Simulation summary

crystal & space group & case & theory & remark & result \\
\hline
bare GaAs(110) & - & band of the antisymmetric C-H stretch of CH3 bonded to N (the higher in wavenumber of 2 such; 2 modes per cell) at the reacting site after the step SiMe3(NMe2) → SiMe3* + NMe2*, 1.4 nm² cell & PBEsol & not checked against measurements; the product may have lower forms; rough, from few k-points & infrared intensity per cell, sum of the two in-plane polarizations 46 km/mol \\
Ga$_{2}$O$_{3}$ in the amorphous state & - & Ga atom (neighbours O at 1.79, 1.83, 1.86 and 2.02 Å; nearest metal Ga at 2.82 Å; 2.17 Å from the defect) at an O vacancy (charge +1; the missing O was bonded to 3 Ga; nearest metals Ga at 1.9 Å, Ga at 2.2 Å, Ga at 3.1 Å, Ga at 3.1 Å and Ga at 3.2 Å) & LAK on r2SCAN geometries & a learned potential made the glass; this form is never the stable one in HSE06 & atomic s spin population ρ$_{s}$ in the PAW sphere 0.004 electrons; on-site p spin magnetisation within the PAW radius 0.007 electrons; n$_{d}$↑ − n$_{d}$↓ in the atom's PAW sphere 0.002 electrons \\
reaction 19/3 AlI3(g) + 5 NiCl2(g) → Ni5Al3(s) + 10/3 AlCl3(g) + 19/2 I2(g) & - & - & CCSD(T) with measured sublimation enthalpies and rev-vdW-DF2's formation energy of the solid & - & reaction enthalpy at 298 K -1.01 eV \\
amorphous Ga-Zn oxide (Ga:Zn = 2:1) & - & O atom (neighbours Ga at 1.84 Å (which has 4 O), Ga at 1.88 Å (4 O), Ga at 1.92 Å (5 O); 1.85 Å from the defect) at an O vacancy (charge +2; the missing O was bonded to 2 Ga and 1 Zn; nearest metals Ga at 1.9 Å, Ga at 2.2 Å, Zn at 2.5 Å, Ga at 3.4 Å and Ga at 3.5 Å), 1 eV broadening, energy scale calibrated to ZnO's measured peak & r2SCAN with a full core hole & not checked against measurements; a learned potential made the glass & peak absorption cross section at the oxygen K edge (1st peak out of 2) 1.39 Mb; σ$_{peak}$ (O K-edge, 2nd of 2 peaks) 0.48 Mb \\
clean MgO(100) & - & Si atom (in Cl3Si; bonded to 3 Cl, and to Mg of the surface) of the adsorbed product of the step Si2Cl6 → SiCl3* + SiCl3* (SiCl3 = trichlorosilyl), coverage 0.71 per nm² & r2SCAN ΔSCF on r2SCAN+rVV10 geometries & its lab check passed, but had no case like this; the product may have lower forms & BE(Si 2p3/2) relative to E$_{vac}$ of the surface prior to adsorption (single-line experimental calibration) 105.69 eV \\
isolated Ta adatom on Ir(111) under 3% biaxial compressive strain & - & - & r2SCAN+rVV10 & - & shortest distance to an Ir atom at the most stable adsorption site 2.38 Å; vertical distance above the outermost atom of the clean surface, at the minimum-energy site 1.93 Å; Bader charge at the most stable site 1.22 e; Hirshfeld spin moment (absolute value) of the adsorbed atom at its global-minimum adsorption site 0.00 Bohr magnetons; energy cost of moving from the fcc to the hcp hollow -0.176 eV \\
thermal ALD of CoAl on Al/Co-terminated CoAl(110) from Co(EtCp)2, then AlCl3, then H2 & - & doses: 10 Pa for 2 s then 100 Pa for 10 s then 100 Pa for 10 s, with 5 s purges & a mean-field microkinetic model on optB88-vdW//rev-vdW-DF2 (worse than guessing on published processes) & this model missed its lab check; the model has no sink for the precursor's carbon, so any that stays limits growth; no growth of CoAl; that may be false, as this functional puts deposition too far uphill & net Co loading per cycle at T = 100 °C 0.00 atoms/nm² \\
the reaction CH3CH2OH* → CH3CH2O* + H* on Mo(110) precovered with 5.3 I per nm² & - & 1.12 nm² cell & harmonic transition-state theory on r2SCAN+rVV10//rev-vdW-DF2 & the same calculation in rev-vdW-DF2 missed its lab check on clean surfaces' barriers; the layer rearranges into a higher form than its reference, and a lower one may exist; any barrier to entering the layer is left out & log10 of the reactive sticking probability at 300 °C, assuming no blocking by the layer -0.1 \\
reaction Ru(acac)2(CO)2* → Ru(acac)(CO)2* + acac* on Ru/Si-terminated CsCl-type RuSi(110) & - & acac: acetylacetonate & r2SCAN+rVV10//rev-vdW-DF2 & the same calculation in rev-vdW-DF2 missed its lab check; DFT didn't follow the whole path & barrier height from the adsorbed reactant to the transition state 0.71 eV \\
($\bar{1}$11) face of monoclinic-phase HfO$_{2}$ hydroxylated to 2.3 terminal and 2.3 bridging OH nm⁻² with 2.3 coadsorbed H$_{2}$O nm⁻² & - & surface Hf atom (bonded to 7 O; 2.0 Å below the adsorbate-free surface's top heavy atom) beside intact adsorbed Hf(NMe2)4, coverage 0.76 per nm² & r2SCAN on r2SCAN+rVV10 geometries & at best metastable, as a reacted form is lower; a bond of the surface opens & Bader effective charge of hafnium in the ground state 2.67 e; Bader charge on Hf in the core-hole state, including the charge of the hole 2.82 e \\
TiAl$_{3}$ & I4/mmm, #139 & Mn diffusion by exchange with a vacancy, starting from Mn on Al's site and a vacancy of Al, whose lowest pair has Mn moved to Ti's site & PBEsol on r2SCAN geometries & the same calculation in r2SCAN missed its lab check; a lower, disordered structure isn't counted; an upper bound & diffusion activation energy at constant vacancy concentration 0.73 eV \\
splitting of cyclo[C(CH$_{2}$CH$_{3}$)CH(O)CHCHCH] into an ethylcyclopentadienyl ligand and atomic oxygen (all adsorbed) on the (100) face of rhodium & - & - & rev-vdW-DF2 & not checked against measurements & energy of reaction with all species adsorbed separately -0.76 eV \\
Co2Si & Pnma & randomly placed Si vacancies, 3.1 per 100 lattice sites, or 9% of the Si sites, begun with parallel moments, atoms at rest, averaged over directions, two spin channels in parallel & r2SCAN + Kubo-Greenwood on PBEsol geometries & may be somewhat high, as the method gives the perfect crystal a resistivity too; spin mixing could raise it; unreliable and perhaps mostly an artifact, as the method gives even the perfect crystal a sizable resistivity; the host has few or slow carriers, so it may be off severalfold; any ferromagnetism of this host is weak, and may not be real; this functional tends to overestimate metals' moments & residual resistivity ρ$_{0}$ 78.1 uOhm cm; residual electrical resistivity normalized by defect concentration 25 μΩ cm per % of sites \\
Sb$_{2}$Te$_{3}$ & - & knocked-on tellurium atom, tetradymite structure, bonded to 6 Sb, 140-atom cell at 0 K, at r2SCAN+rVV10's lattice, kicked along [0.09 0.91 -1 -0.23], 41° from pointing at a bonded neighbour, on a line that passes 0.9 Å from the Te atom 4.3 Å ahead, one trajectory after a recoil of 17.2 eV & r2SCAN molecular dynamics & - & t(E$_{pot}$,max) 285.5 fs; displacement of the primary knock-on atom from its lattice site at maximum potential energy 4.46 Å; shortest Sb-Sb interatomic distance in the supercell during the trajectory 2.68 Å; closest approach between any antimony atom and any tellurium atom in the cell 2.31 Å; shortest Te-Te interatomic distance in the supercell during the trajectory 2.28 Å \\
outward diffusion of O at the Si-terminated hexagonal MoSi2(10-11) surface & - & the most weakly bound atom of an adsorbed layer of 5.6 O atoms/nm² (4 per cell), with the others left on the surface, from its most stable site 2.15 to 4.3 Å deep to that up to 2.15 Å deep & RPBE on rescaled rev-vdW-DF2 geometries & not checked against measurements; not the effective barrier, as the route passes a lower minimum that would trap the atom & transition-state energy relative to the initial state, excluding zero-point energy 0.29 eV \\
step SiBr* + H* → HBr* + Si* on the (110) facet of W & - & - & harmonic transition-state theory on r2SCAN+rVV10//rev-vdW-DF2 & the same calculation in rev-vdW-DF2 missed its lab check on barriers; only an estimate, as no saddle converged & log10 k$_{fwd}$ (s⁻¹ per site, unit coverages) at 200 °C -12.1; log10 k$_{fwd}$ (s⁻¹ per site, unit coverages) at 300 °C -7.6; log10 k$_{fwd}$ (s⁻¹ per site, unit coverages) at 400 °C -4.4; log10 of the reverse reaction rate per site in s⁻¹ at unit coverages and 300 °C 7.5 \\
hexagonal La$_{2}$O$_{3}$ & - & V$_{\mathrm{O}}$-Si$_{\mathrm{La}}$ complex, charge +1, at a 4-fold site of O, C1 but nearly Cs symmetry, local vibrational mode: the 3rd highest of 3, mainly a stretch of O-Si & HSE06 at r2SCAN's lattice & its lab check passed, but had no case like this & harmonic frequency 657 cm-1 \\
AlN & - & N$_{\mathrm{i}}$-Y$_{\mathrm{Al}}$ complex, charge 0, spin 1/2, about Cs symmetry, nucleus: N with 4 Al at 1.85 to 1.91 Å, 2.72 Å from the atom with the most spin, mean of 2 alike & HSE06 & - & spin-up minus spin-down p occupation in the atom's PAW sphere 0.007 electrons \\
AlH(CH$_{2}$CHCH$_{2}$) adspecies on the Al termination of NiAl(100) & - & - & optB88-vdW//rev-vdW-DF2 & the same calculation in rev-vdW-DF2 missed its lab check; some starts fell apart, so it may be short-lived & formation energy relative to Al(s), CH$_{4}$(g) and H$_{2}$(g) 1.08 eV \\
TiAl & P4/mmm, #123 & L10 structure, in biaxial tension in (100), equal strains in the plane, free along its normal & r2SCAN & run without spin, though a magnetic state lies lower at the highest stress & shortest Al–Al bond length at peak stress among bonds present in the unstrained crystal 2.8 Å; length of the longest original Al–Al bond at the stress maximum 2.80 Å \\
TiAlN$_{2}$ & I4$_{1}$/amd, #141 & V$_{\mathrm{N}}$-mediated Fe$_{\mathrm{N}}$ diffusion, an ordered alloy & r2SCAN & not checked against measurements; a lower path may be missing; activation energies built on it missed their lab check & barrier to long-range 3D migration 3.54 eV; highest saddle-point energy for solute jumps, relative to the most stable solute–vacancy pair 3.54 eV \\
alpha-quartz SiO$_{2}$ & - & Li$_{\mathrm{i}}$-Ge$_{\mathrm{Si}}$ complex, charge 0, spin 1/2, about C1 symmetry, nucleus: O with 1 Si at 1.60 Å and 1 Ge at 1.81 Å, 1.81 Å from the atom with the most spin & HSE06 & this charge is never the stable one & spin-up minus spin-down p occupation in the atom's PAW sphere 0.131 electrons \\
4H-SiC & P63mc & Mg on Si's site next to Si on C's site, on the quasi-cubic site of C and the quasi-cubic site of Si, net spin 1 μB at charge +3 and 2 μB at charge +2 & HSE06 & it has rearranged away from the named sites; one charge is never the lowest (negative U) & (2+/3+) triple donor level above the valence band 1.24 eV; (2+/3+) triple donor level below the conduction band 1.90 eV \\
Si-N bond breaking by H$_{3}$PO$_{4}$(aq) in SiCN modeled as a SiF$_{3}$-NHCH$_{3}$ cluster & - & 3 further explicit waters, etchant at 1 mol/L, associative path & ωB97M-V/SMD//B3LYP-D4 & this method missed its lab check; no saddle was found, so a constrained structure stands in for it & first transition-state free energy referenced to the reactants at infinite separation (silicon–oxygen bond formation, 25 °C) 34.1 kJ mol⁻¹ \\